Ni3SnSe4 (C2) / r²SCAN / 3d-projected local density of states at the Fermi level per eV per nickel atom: 0.60 / 5s-projected local density of states at the Fermi level per eV per tin atom: 0.034 / 5p-projected local density of states at the Fermi level per eV per tin atom: 0.064 / 4p-projected local density of states at the Fermi level per eV per selenium atom: 0.16